1. In2O3 (amorphous), O atom (of a hydroxyl; neighbours In at 2.19 Å (which has 6 O), In at 2.32 Å (6 O), In at 2.43 Å (7 O); H at 0.976 Å; 0.98 Å from the defect) at interstitial H (charge +1; as a hydroxyl; nearest metals In at 2.4 Å, In at 2.7 Å, In at 2.7 Å, In at 2.8 Å and In at 2.8 Å): LAK ΔSCF on r²SCAN geometries (remark: a learned potential made the glass; without the cell's charged background, about 0.2 eV higher per unit of positive charge) O 1s binding energy relative to the average for oxygen in the defect-free film 1.54 eV
2. GeO2 on Ge(001), O atom (bonded to 1 Ge at 1.65 Å; 0.0 Å from the defect's centre; 5.1 Å into the amorphous GeO2 from the interface) at an O dangling bond (backed by one Ge) (charge -1; 5.1 Å into the amorphous GeO2 from the interface) in a stack: HSE06 ΔSCF (remark: atoms' shifts narrowly missed their lab check; one small model of the interface) ΔEB(O 1s) relative to the same atom in the defect-free system -4.54 eV
3. amorphous In-Ga-Zn-O (In:Ga:Zn = 1:3:6), O atom (of a hydroxyl; neighbours Ga at 1.93 Å (which has 4 O), Zn at 2.09 Å (4 O); H at 0.971 Å; 0.97 Å from the defect) at interstitial H (charge +1; as a hydroxyl; nearest metals Ga at 2.5 Å, Zn at 2.6 Å, In at 3.0 Å, Zn at 3.0 Å and Zn at 3.1 Å): HSE06 ΔSCF on r²SCAN geometries (remark: a learned potential made the glass; without the cell's charged background, about 0.2 eV higher per unit of positive charge) O 1s binding energy relative to the average for oxygen in the defect-free film 2.15 eV
4. pristine copper (111) substrate, O atom (in CO; bonded to C) of the adsorbed product of the step Ni(CO)4 → Ni(CO)3* + CO*, coverage 1.14 per nm²: RPBE ΔSCF on r²SCAN+rVV10 geometries (remark: not checked against measurements; the product may have lower forms) O 1s BE shift (after adding the work function of the surface without adsorbates, reference: O attached to C in Ni(CO)4 vapor) -4.17 eV
5. amorphous indium-zinc oxide (1:3 In:Zn), O atom (neighbours Zn at 1.97 Å (which has 4 O), Zn at 1.98 Å (3 O), Zn at 2.07 Å (4 O), In at 2.31 Å (5 O); 2.62 Å from the defect) at an O vacancy holding one H (charge +1; as H on metal; the missing O was bonded to 2 In and 2 Zn; nearest metals Zn at 1.9 Å, Zn at 2.2 Å, In at 2.4 Å, In at 2.4 Å and Zn at 3.1 Å): LAK ΔSCF on r²SCAN geometries (remark: not checked against measurements; a learned potential made the glass; without the cell's charged background, about 0.2 eV higher per unit of positive charge) O 1s binding energy relative to the average for oxygen in the defect-free film 0.48 eV
6. AlN(0001) surface with 3/4 of the topmost Al atoms terminated by OH and the remaining 1/4 by H2O, O atom (bonded to Mo; accepting 2 H bonds from O; one of 2 alike) of intact adsorbed MoO2Cl2, coverage 1.00 per nm²: r²SCAN ΔSCF on r²SCAN+rVV10 geometries (remark: not checked against measurements; the slab has an unscreened polarization field; the surface is metastable, as it has a lower form; less sure, as electrons probably drifted into a level that the hole pulls down) O 1s core-level shift (CLS) from the line of O bound to Mo in gas-phase MoO2Cl2 -2.07 eV, final-state term of ΔBE(O 1s) vs. gas-phase MoO2Cl2 (reference O bonded to Mo) -1.35 eV
7. bilayer of a-Al2O3 on top of a-InGaZn4O7, O atom (bonded to 1 Al at 1.80 Å, 1 Ga at 1.90 Å and 2 Zn at 2.01 to 2.19 Å; 2.6 Å from the defect's centre; 0.4 Å into the amorphous Al2O3 from the interface) at an O vacancy with added N (charge +2; spin moment 1 μB; 0.6 Å into the amorphous InGaZn4O7 from the interface) in a stack: r²SCAN ΔSCF on HSE06 geometries (remark: atoms' shifts narrowly missed their lab check; one small model of the interface; the mean of any spin-split line; includes a wider rearrangement of the stack) O 1s chemical shift from the average binding energy in the bulk-like region of the amorphous Al2O3 in the absence of the defect 0.52 eV
8. Ga2O3 (amorphous), O atom (neighbours Ga at 1.88 Å (which has 5 O), Ga at 1.91 Å (6 O), Ga at 1.93 Å (4 O), Ga at 2.32 Å (5 O); 2.46 Å from the defect) at interstitial H (charge -1; as H on metal; nearest metals Ga at 1.6 Å, Ga at 2.8 Å, Ga at 2.9 Å, Ga at 3.0 Å and Ga at 3.2 Å): HSE06 ΔSCF on r²SCAN geometries (remark: not checked against measurements; a learned potential made the glass; usually not the lowest form at this charge; without the cell's charged background, about 0.2 eV higher per unit of positive charge) O 1s binding energy relative to the average for oxygen in the defect-free film 0.04 eV
9. bilayer of a-HfO2 on top of a-InGaZn4O7, O atom (bonded to 1 Ga at 1.85 Å, 1 Zn at 2.02 Å and 2 In at 2.25 to 2.27 Å; 2.3 Å from the defect's centre; 3.2 Å into the amorphous InGaZn4O7 from the interface) at a Zn vacancy with added H (charge -1; 1.4 Å into the amorphous InGaZn4O7 from the interface) in a stack: HSE06 ΔSCF (remark: atoms' shifts narrowly missed their lab check; one small model of the interface; includes a wider rearrangement of the stack; the passivant doesn't stay bonded at the defect) ΔEB(O 1s) relative to the same atom in the defect-free system 0.06 eV
10. SiO2/Si(110), added O atom (bonded to 2 Si at 1.61 to 1.62 Å with an angle of 160°; 7.9 Å into the Si from the interface) at interstitial O (charge 0; 7.9 Å into the Si from the interface) in a stack: PBEsol ΔSCF on HSE06 geometries (remark: atoms' shifts narrowly missed their lab check; one small model of the interface; includes this model's interface dipole) O 1s chemical shift from the average binding energy in the bulk-like region of the amorphous SiO2 in the absence of the defect -1.63 eV, initial-state term of the O 1s XPS chemical shift, measured from the mean peak position within the amorphous SiO2 layer of the model without the defect -0.07 eV, screening contribution to the O 1s binding-energy shift with respect to the average inside the a-SiO2 without the defect -1.56 eV
11. bilayer of a-HfO2 on top of a-SiO2, O atom (bonded to 1 Si at 1.59 Å and 1 Hf at 2.08 Å with an angle of 131°; 2.5 Å from the defect's centre; 0.5 Å into the amorphous SiO2 from the interface) at interstitial H (charge -1; 0.4 Å into the amorphous SiO2 from the interface) in a stack: r²SCAN ΔSCF on HSE06 geometries (remark: atoms' shifts narrowly missed their lab check; one small model of the interface; includes a wider rearrangement of the stack; includes this model's interface dipole) O 1s chemical shift from the average binding energy in the bulk-like region of the amorphous HfO2 in the absence of the defect 0.01 eV
12. amorphous gallium-zinc oxide (1:5 Ga:Zn), O atom (neighbours Ga at 1.88 Å (which has 4 O), Zn at 1.94 Å (4 O), Zn at 2.05 Å (4 O), Zn at 2.27 Å (4 O); 2.79 Å from the defect) at an O vacancy (charge +2; the missing O was bonded to 4 Zn; nearest metals Zn at 2.1 Å, Zn at 2.6 Å, Zn at 2.7 Å, Zn at 2.8 Å and Zn at 3.4 Å): HSE06 ΔSCF on r²SCAN geometries (remark: not checked against measurements; a learned potential made the glass; without the cell's charged background, about 0.2 eV higher per unit of positive charge) O 1s binding energy relative to the average for oxygen in the defect-free film 0.22 eV